formula & symmetry & case & functional & remark & result \\
\hline
zircon-type hafnium silicate & - & Ta replacing Si (Ta$_{Si}$) & hybrid DFT (HSE06) & this method missed its lab check on levels & emission width at 300 K (hole capture at charge 0) 0.74 eV \\
extra carbon atom in an interstitial position near the Al$_{2}$O$_{3}$/SiC(0001) boundary (4H polytype) & - & 1.0 Å into the amorphous Al2O3 from interface 1, the Si face, (0001), of 4H-SiC against Al2O3, bonded to 1 O + 1 Si at charge +2, bonded to 1 Al + 1 H + 1 O + 1 Si at charge -2 & hybrid DFT (HSE06) & one site in one model; includes a wider rearrangement of the stack; this method missed its lab check & effective correlation energy U (charge +1) 0.48 eV \\
gaseous Sb(NMe2) & - & name: (dimethylamido)antimony & binary-encounter-Bethe (BEB) theory on Hartree-Fock orbitals with an ωB97M-V threshold & this method missed its lab check; a ground state's spin is unsure & peak total electron-impact ionization cross section 12.6 Å² \\
θ-alumina & - & N-N pair (N$_{O}$–N$_{O}$), ground-state structure at each charge state q & DFT (r2SCAN) & its two charges lie on unlike sites or axes; not checked against measurements & transition level above valence band (+2/0) 0.67 eV; pressure coefficient of the transition level's height above the valence band (+2/0) -9 meV/GPa; pressure coefficient of the transition level's depth below the conduction band (+2/0) 54 meV/GPa \\
MoO$_{2}$Cl$_{2}$ on the As-dimer-terminated GaAs(100)-(2×2) surface with one H on each dimer & - & intact molecule, surface coverage 0.78 nm^-2 & rev-vdW-DF2//r2SCAN+rVV10 & not checked against measurements & adsorption energy (negative if bound) -0.66 eV \\
gaseous VF4 & - & name: vanadium tetrafluoride & binary-encounter-Bethe (BEB) theory on G0W0 levels//ωB97X-D3(BJ) & not checked against measurements; a structure keeps a stray imaginary mode & total electron-impact ionization cross section at 12 eV 0.0127 Å²; total electron-impact ionization cross section at 15 eV 0.0653 Å²; total electron-impact ionization cross section at 20 eV 1.05 Å²; total electron-impact ionization cross section at 30 eV 3.41 Å²; total electron-impact ionization cross section at 50 eV 5.97 Å²; total electron-impact ionization cross section at 70 eV 7.15 Å² \\
magnesium aluminate spinel & - & Ce replacing Mg (Ce$_{Mg}$) & DD-RSH-CAM & not checked against measurements & emission width at 300 K (electron capture at charge +2) 0.86 eV \\
gaseous InCl3(NCMe) & - & name: (acetonitrile)trichloroindium & G0W0@ωB97X-D3(BJ)//ωB97X-D3(BJ) & not checked against measurements & binding energy of occupied level 2 (counted from the highest, with levels of like energy grouped) 11.1 eV; binding energy of occupied level 3 (counted from the highest, with levels of like energy grouped) 11.4 eV; binding energy of occupied level 4 (counted from the highest, with levels of like energy grouped) 12.3 eV; binding energy of occupied level 5 (counted from the highest, with levels of like energy grouped) 13.8 eV; binding energy of occupied level 6 (counted from the highest, with levels of like energy grouped) 14.6 eV; binding energy of occupied level 7 (counted from the highest, with levels of like energy grouped) 17.0 eV \\
V_O near the a-La$_{2}$O$_{3}$/a-HfO$_{2}$ interface & - & 3.2 Å deep in the a-HfO$_{2}$ layer measured from interface 1, bonded to 4 Hf & TASK & one site in one model; a metastable level in HSE06; the same calculation in HSE06 missed its lab check & transition level above valence band of amorphous La2O3 (+1/0) 3.02 eV \\
substitutional Ta replacing one Ti atom at a depth of 0.2 Å beneath the TiN(100) surface & - & - & BEEF-vdW on rescaled rev-vdW-DF2 geometries & the same calculation in rev-vdW-DF2 missed its lab check on pure metals & substitution energy (Ta taken from solid Ta, Ti returned to solid Ti) 1.31 eV \\
α-quartz silica & P3$_{2}$21, No. 154 & C-vacancy pair (C$_{Si}$–V$_{O}$), total magnetization (μB): 0 for q = +2, 1 for q = +1, metastable minimum for q = +2 & HISS + one-dimensional multiphonon theory with HSE06 coupling & one charge is never the lowest (negative U); the carrier changes its orbital on the way; one vibration describes it poorly; from an extrapolated curve; other routes probably dominate; such values missed their lab check badly, and real capture can be far faster & direct multiphonon capture cross-section at 300 K (electron capture at charge +2) 1.4e-15 cm² \\
Ge diffusion along the Σ5(310)[001] STGB in fcc Rh & - & - & RPBE & the same calculation in r2SCAN missed its lab check; may depend on the cell's width & migration barrier of the Ge interstitial or interstitialcy (along [001]) 1.31 eV; migration barrier of the Ge interstitial or interstitialcy (along [1-30]) 1.20 eV \\
β-gallium oxide & - & Sr replacing Ga (Sr$_{Ga}$), charge +1, spin 1, on the Ga site with 6 O at a mean 2.00 Å, about Cs symmetry & hybrid DFT (HSE06) & a lower, rearranged state exists & net spin on all the Ga atoms -0.03 electrons; net spin on all the O atoms 2.01 electrons; net spin on all the Sr atoms 0.02 electrons \\
indium zinc oxide (amorphous, 1 In per 3 Zn) & - & in the absence of defects & DFT (r2SCAN) & such values missed their lab check, which had only other elements; a learned potential made the glass & mean size of the quadrupole coupling C_Q of ¹¹⁵In (mean over 7 quenched samples) 189 MHz; mean size of the quadrupole coupling C_Q of ¹¹⁵In (lowest of 7 quenched samples) 179 MHz; mean size of the quadrupole coupling C_Q of ¹¹⁵In (highest of 7 quenched samples) 200 MHz; scatter (1σ) of the mean size of the quadrupole coupling C_Q of ¹¹⁵In (over 7 quenched samples) 8 MHz \\
a-In–Ga–Zn–O with cation ratio In:Ga:Zn = 1:1:2 & - & O atom (neighbours Zn at 1.86 Å (which has 3 O), Ga at 1.87 Å (4 O), Ga at 1.89 Å (4 O); 3.33 Å from the defect) at an O vacancy (charge +2; the missing O was bonded to 2 In and 1 Ga; nearest metals In at 2.3 Å, In at 2.3 Å, Ga at 3.2 Å, Ga at 3.3 Å and Ga at 3.3 Å) & DFT (r2SCAN) & such values missed their lab check; a learned potential made the glass; includes a lasting rearrangement of the glass & quadrupole coupling C_Q of ¹⁷O 5.57 MHz; field-gradient asymmetry η 0.50 \\
wurtzite ZnO & P63mc & Pt on Zn's site, neutral, 2 unpaired electrons, Pt relaxed off the site, 1e20 defects/cm³ & HSE06 (partly with r2SCAN force constants) + T-matrix and Boltzmann transport & the same calculation in r2SCAN missed its lab check; leaves out scattering by the defect's spin or reorientation & lattice thermal conductivity at 300 K (perpendicular to c) 22.7 W/(m K); lattice thermal conductivity at 300 K (along c) 26.4 W/(m K) \\
otherwise clean Si(001)-2×1, strained by +3.0% in its plane & - & reaction SiH2Cl* → SiHCl* + H* (decomposition of an adsorbed fragment; the group's H moves to a surface Si atom that is three or more bonds from its site, and its Si atom bonds to a surface Si atom that is two bonds from its site) at the two atoms of one dimer (Si-SiH2Cl and Si-Cl), 2.51 nm² cell & transition-state theory on rev-vdW-DF2//r2SCAN+rVV10 & r2SCAN+rVV10 missed its lab check on barriers; a bare dimer is flat rather than buckled in some state; a lower path may exist; on this stretched face a flat dimer may be lower; the reference surface relaxed to a lower form & log10 of the rate constant of crossing the barrier in s⁻¹ (400 °C) 3.3; log10 of the rate constant of crossing the barrier in s⁻¹ (600 °C) 5.6; log10 of the rate constant of crossing the barrier in s⁻¹ (800 °C) 7.0; log10 of the rate constant of crossing the barrier in s⁻¹ (1000 °C) 8.0 \\
trigonal divanadium nitride & P$\bar{3}$1m, No. 162 & interstitial Ir (Ir$_{i}$) & DFT (r2SCAN) & - & Bader charge of Ir -1.86 e; magnetic moment of Ir 0 μB; relaxation volume 20.0 Å³; shortest Ir-V distance 2.20 Å \\
gaseous RhOBr & - & name: bromooxorhodium & G0W0@ωB97X-D3(BJ)//ωB97X-D3(BJ) & not checked against measurements & binding energy of occupied level 13 (counted from the highest, with levels of like energy grouped) 14.0 eV; binding energy of occupied level 14 (counted from the highest, with levels of like energy grouped) 14.9 eV; binding energy of occupied level 15 (counted from the highest, with levels of like energy grouped) 15.4 eV; binding energy of occupied level 16 (counted from the highest, with levels of like energy grouped) 15.8 eV; binding energy of occupied level 17 (counted from the highest, with levels of like energy grouped) 23.6 eV; binding energy of occupied level 18 (counted from the highest, with levels of like energy grouped) 28.6 eV \\
the reaction HfF* → Hf* + F* on Si-terminated HfSi(210) (axes b < c < a) & - & - & rev-vdW-DF2 & - & Hf-F distance in the transition state (breaking bond) 2.92 Å; magnitude of the transition state's imaginary frequency (rigid slab) 86 cm-1; net Bader charge on the adsorbate in the transition state 0.02 e; zero-point correction to the forward barrier -0.01 eV \\
reaction Ti(CH3)2Cp2* → Ti(cyclo[CCHCHCHCH])(CH3)2(Cp)* + H* on Si-terminated C54-TiSi2(111) precovered with 13.2 H per nm² & - & supercell area of 1.82 nm² & rev-vdW-DF2 & this method missed its lab check on clean surfaces' barriers; the layer has a lower arrangement that the search missed; the surface itself rearranges; counts from the reactant's rearranged layer; the top may be too high, as its layer is in a higher form than the reactant's; the search may have missed a lower arrangement of the layer; may include a further rebuilding of the surface & energy of the transition state relative to the gas-phase reactant 1.00 eV; energy of the transition state less that on the clean surface, both relative to the gas 0.70 eV \\
hexagonal gallium nitride & - & Ca-Be pair (Ca$_{Ga}$–Be$_{i}$), charge +1, atom: Ca with 4 N at 2.22 to 2.29 Å, part of the defect & HSE06 ΔSCF on r2SCAN geometries & such values missed their lab check, which had only other elements & core-level Ca 2p binding-energy shift (relative to Ca on Ga's site at charge -1) 1.12 eV \\
w-aluminum nitride & - & Ge-vacancy pair (Ge$_{Al}$–V$_{N}$), spin magnetic moments of 0 and 1 μB in charge states -2 and -3, respectively & DFT (r2SCAN) & this method missed its lab check & transition level above valence band (-2/-3) 4.15 eV; transition level below conduction band (-2/-3) 0.75 eV \\
orthorhombic iridium monosilicide & Pnma, No. 62 & Mg replacing Ir (Mg$_{Ir}$) & RPBE on r2SCAN geometries & not checked against measurements & solution energy (against bulk Mg and bulk Ir) 0.66 eV \\
the aqueous oxidation of the Si-Si bond of SiF3-SiH2SiH3 (a cluster model of silicon) by peracetic acid & - & 3 further explicit waters, etchant at 1 mol/L, multistep oxidation & LC-ωPBE-D3(BJ)/SMD//B3LYP-D4 & this method missed its lab check; the change with temperature is unreliable & log10 of the Eyring rate per bond in s⁻¹ (80 °C, 1 mol/L of etchant) 1.9 \\
gallium zinc oxide (amorphous, 2 Ga per 1 Zn) & - & Zn atom (bonded to 4 O; 3.40 Å from the defect) at an O vacancy holding two H (charge +2; as one H on metal and a hydroxyl; the missing O was bonded to 2 Ga and 1 Zn; nearest metals Ga at 1.7 Å, Zn at 2.0 Å, Ga at 2.5 Å, Zn at 2.9 Å and Ga at 3.1 Å) & HSE06 on r2SCAN geometries & such values missed their lab check; a learned potential made the glass; includes a lasting rearrangement of the glass & quadrupole coupling C_Q of ⁶⁷Zn -22.2 MHz \\
cubic Y2O3 & Ia-3 & Ca on Y's site, on the Y site with 6 O neighbours at a mean 2.28 Å, net spin 1 μB at charge 0 and 0 μB at charge -1 & DFT (r2SCAN) & the same atoms are lower as another defect; depends on the cell's size & mass-weighted displacement ΔQ between the charge states (0/-1) 0.31 amu^½ Å; largest displacement of an atom between the charge states (0/-1) 0.01 Å \\
indium gallium oxide (amorphous, 1 In per 2 Ga) & - & Ga atom (bonded to 4 O at 1.83 to 1.91 Å) (the lower in coupling of 2 such), defect-free, melt-quenched sample 3 & HSE06 on r2SCAN geometries & such values missed their lab check; a learned potential made the glass & quadrupole coupling C_Q of ⁷¹Ga 18.7 MHz \\
Si$_{2}$H$_{6}$ on Si-terminated CoSi$_{2}$(111) with 0.7 iPr-DAD nm⁻² preadsorbed & - & 1.49 nm² cell, iPr-dad: 1,4-diisopropyl-1,4-diazabutadiene & rev-vdW-DF2 & this method missed its lab check on clean surfaces & adsorption energy (negative if bound) -0.46 eV \\
the reaction NH3* → NH2* + H* on Ir(111) precovered with 1.9 hfac per nm² & - & 1.61 nm² cell, hfac: hexafluoroacetylacetonate & RPBE//rev-vdW-DF2 & not checked against measurements; the layer rearranges into a higher form than its reference, and a lower one may exist & reaction energy (each species adsorbed separately) 0.85 eV \\
reaction RhCl(CO)2* → RhCl(CO)* + CO* on Si-terminated MnP-type RhSi(011) (axes b < a < c) precovered with 3.8 N(CH3)2 per nm² & - & supercell area of 1.58 nm² & r2SCAN+rVV10//rev-vdW-DF2 & the same calculation in rev-vdW-DF2 missed its lab check on clean surfaces' barriers & activation barrier from the adsorbed reactant 1.04 eV; energy of the transition state relative to the gas-phase reactant -2.70 eV; energy of the transition state less that on the clean surface, both relative to the gas 0.58 eV \\
dissociation of adsorbed CoH(PF$_{3}$)$_{4}$ into adsorbed Co(PF$_{3}$)$_{4}$ and H on N(CH$_{3}$)$_{2}$-precovered Co/Si-terminated CoSi(100) (2.6 N(CH$_{3}$)$_{2}$/nm²) & - & supercell area of 1.56 nm² & harmonic transition-state theory on optB88-vdW//rev-vdW-DF2 & the same calculation in rev-vdW-DF2 missed its lab check on clean surfaces' barriers; it may split as it lands; may be too fast, as any rise to the separated fragments isn't counted & log10 of the forward rate constant in s⁻¹ (200 °C) 10.9; log10 of the forward rate constant in s⁻¹ (300 °C) 11.3; log10 of the forward rate constant in s⁻¹ (400 °C) 11.6 \\